HSE06 ΔSCF on r2SCAN+rVV10 geometries gives a C atom (bonded to 3 H and Ga; one of 3 alike) of intact adsorbed GaMe3 on α-cristobalite SiO2(101) slab terminated by 2.4 Me3SiO and 2.4 OH groups per nm² of surface (surface coverage 0.61 nm⁻²) (remark: not checked against measurements; one of several forms of this termination) a C 1s core-electron binding energy shift (ΔCEBE) from C attached to 3 H and one Ga in gaseous Me3Ga of -1.51 eV.